Simulation summary

CrRu3Ir12 in P4/mmm
functional: HSE06
calculated Eg: 0.00 eV

monoclinic Li4Mn3Ti3Sn2O16 in #8
functional: r²SCAN+U
enthalpy of formation: -2.49 eV atom⁻¹

monoclinic Sr2FeSbO6 in #12
functional: HSE06
calculated Eg: 3.49 eV

monoclinic Y2Zr2N3 in #12
functional: r2SCAN
average volume of yttrium atoms by Bader partitioning: 14.4 Å3
average volume of zirconium atoms by Bader partitioning: 18.2 Å3
average volume of nitrogen atoms by Bader partitioning: 14.4 Å3

K2NiF4-type K2MnF4
functional: r²SCAN+U shifted to the HSE06 gap
direct absorption onset at α = 1 μm⁻¹: 6.57 eV
calculated absorption onset relative to the band gap: 1.72 eV
direct absorption onset at α = 10 μm⁻¹: 7.65 eV
absorption coefficient at 589 nm from direct transitions: 0.00 per μm
theoretical maximum power conversion efficiency of a 0.5 μm thick solar cell from direct absorption: 0.0 %

tetragonal CaCu2Al2 in #139
functional: r2SCAN
Re εr at 633 nm wavelength: -12
ε″(633 nm): 17

RbPaS2 in R-3m
functional: r²SCAN+rVV10
atomic volume: 27.1 Å^3/atom

La2Ni3Ga6 in P-62m
functional: r2SCAN
absorption cross section per unit volume of a small sphere in water from 400 to 700 nm: 18 μm²/μm³
absorption cross section per unit volume of a small sphere in water from 700 to 1350 nm: 5.3 μm²/μm³